Simulation summary

Co₂Hf₃Rh (101) (P4/mmm, no. 123) (11.9 Å thick film) was studied in HSE06, where its calculated band gap equals 0.00 eV.